Computed values

When LiNiN (space group Pmc21) is calculated with DFT-r2SCAN, the net magnetization is 0.00 μB/atom.
We ran r2SCAN+rVV10 on soda niter (sodium nitrate) and found that its net magnetization is 0.00 μB/atom.
When rhombohedral Al$_2$C$_2$NTi$_5$ (space group R$\bar{3}$m) is calculated with DFT-r2SCAN, the net magnetization is 0.00 μB/atom.
We ran DFT-r2SCAN on LaRh6Ge4 (space group P-6m2) and found that its net magnetization is 0.00 μB/atom.
We ran rev-vdW-DF2 on tetragonal BiHgIO$_2$ (space group P4mm) and found that its net magnetization is 0.00 μB/atom.
When orthorhombic silver bismuth tin sulfide AgBiSnS$_3$ (space group Pmc2$_1$) is calculated with DFT-r2SCAN, the net magnetization is 0.00 μB/atom.
When orthorhombic sodium platinum phosphide Na$_2$PtP (space group Cmcm) is calculated with r2SCAN+rVV10, the net magnetization is 0.00 μB/atom.
We ran r2SCAN+rVV10 on HfSeS2 (space group Pm) and found that its net magnetization is 0.00 μB/atom.
We ran DFT-r2SCAN on tetragonal O$_2$SSeTh$_2$ (space group P4/nmm) and found that its net magnetization is 0.00 μB/atom.
When L12 AgAu3 (space group Pm-3m) is calculated with DFT-r2SCAN, the net magnetization is 0.00 μB/atom.
When Cr2Ti2CN3 (space group R-3m) is calculated with DFT-r2SCAN, the net magnetization is 0.00 μB/atom.
When layered perovskite La$_2$Na$_2$O$_{10}$Ti$_3$ is calculated with DFT-r2SCAN, the net magnetization is 0.00 μB/atom.
When orthorhombic intermetallic Na$_7$HgCd (space group F222) is calculated with DFT-r2SCAN, the net magnetization is 0.00 μB/atom.
We ran r2SCAN+rVV10 on tetragonal sodium copper zinc telluride NaCuZnTe$_2$ (space group I$\bar{4}$m2) and found that its net magnetization is 0.00 μB/atom.
When LiYS2 (space group P3m1) is calculated with DFT-r2SCAN, the net magnetization is 0.00 μB/atom.
When rhombohedral magnesium metastannate (space group R3m) is calculated with DFT-r2SCAN, the net magnetization is 0.00 μB/atom.
When K2PtS2 (space group Immm) is calculated with r2SCAN+rVV10, the net magnetization is 0.00 μB/atom.
We ran r2SCAN+rVV10 on Ca5Tl4F2 (space group I4/mmm) and found that its net magnetization is 0.00 μB/atom.
When trigonal O$_6$TeTi$_2$ (space group P31m) is calculated with DFT-r2SCAN, the net magnetization is 0.00 μB/atom.
We ran r2SCAN+rVV10 on trigonal protactinium tin oxide Pa$_2$SnO$_6$ (space group P$\bar{3}$1m) and found that its net magnetization is 0.00 μB/atom.
When hexagonal aluminium oxyhydroxide (space group P6$_3$mc) is calculated with r2SCAN+D4, the net magnetization is 0.00 μB/atom.
When tetragonal lanthanum zinc antimonide La$_4$Zn$_3$Sb$_8$ (space group P$\bar{4}$2m) is calculated with r2SCAN+rVV10, the net magnetization is 0.00 μB/atom.
We ran DFT-r2SCAN on orthorhombic barium nickel germanide BaNi$_2$Ge (space group Cmcm) and found that its net magnetization is 0.00 μB/atom.
We ran r2SCAN+rVV10 on tetragonal intermetallic Ir$_3$Pt$_4$Cu$_2$ (space group I4/mmm) and found that its net magnetization is 0.00 μB/atom.
We ran r2SCAN+rVV10 on orthorhombic Al$_2$As$_3$Ga$_2$Sb (space group Fmm2) and found that its net magnetization is 0.00 μB/atom.
When wurtzite InAs (space group P63mc) is calculated with DFT-HSE06, the net magnetization is 0.00 μB/atom.
When cubic intermetallic LiRuAl$_2$ (space group Fm$\bar{3}$m) is calculated with DFT-PBE, the net magnetization is 0.00 μB/atom.
We ran r2SCAN+rVV10 on tetragonal barium lead sulfide BaPb$_2$S$_3$ (space group I4/mmm) and found that its net magnetization is 0.00 μB/atom.
We ran DFT-PBEsol on ZrNi2Si2 (space group I4/mmm) and found that its net magnetization is 0.00 μB/atom.
We ran rev-vdW-DF2 on tetragonal bismuth pentafluoride (space group I4/m) and found that its net magnetization is 0.00 μB/atom.
We ran DFT-r2SCAN on tetragonal intermetallic Yb$_2$InPb$_2$ (space group P4/mbm) and found that its net magnetization is 0.00 μB/atom.
When orthorhombic intermetallic ThNi$_3$Zn$_2$ (space group Cmmm) is calculated with DFT-r2SCAN, the net magnetization is 0.00 μB/atom.